Calculated properties

Within r2SCAN+rVV10, CaY₂Te₄ (C2/m) is found to have a formation energy of -1.75 eV/atom.
In the lab, LuF3 (orthorhombic, Pnma) shows a formation enthalpy of -1681.1 kJ/mol (298 K). Within r2SCAN, lutetium fluoride (Pm-3m) is found to have a formation energy of -4.31 eV/atom.
Ba₃BiO₃I₃ (P2₁/m) was studied in r2SCAN+rVV10, where its formation energy equals -2.27 eV/atom.
Ti₃Cd₂C₂ (R-3m) was studied in r2SCAN, where its formation energy equals -0.70 eV/atom.
Within r2SCAN, K₂AgMgF₆ (P4/mmm) is found to have a formation energy of -2.78 eV/atom.
NiFeO(PO₄) (C2/c) was studied in r2SCAN+U, where its formation energy equals -1.99 eV/atom.
As measured, NaVO3 (C2/c) has a formation enthalpy of -1151 kJ/mol, or -2.3868 eV/atom (298 K). Within r2SCAN, sodium metavanadate (R3c) is found to have a formation energy of -2.44 eV/atom.
Ca5Ge3 (I4/mcm) was studied in PBE, where its formation energy equals -0.63 eV/atom.
ThIF₃ (P-6m2) was studied in r2SCAN, where its formation energy equals -3.52 eV/atom.
Measurements on Na2MoO4 (Fd-3m) find a formation enthalpy of -1466 kJ/mol, or -2.171 eV/atom (298 K). Within r2SCAN, sodium molybdate (I-42d) is found to have a formation energy of -2.19 eV/atom.
Y₃TiSb₅ (P6₃/mcm) was studied in r2SCAN+rVV10, where its formation energy equals -1.00 eV/atom.
Mn4Co3Al (Im-3m) was studied in r2SCAN, where its formation energy equals -0.22 eV/atom.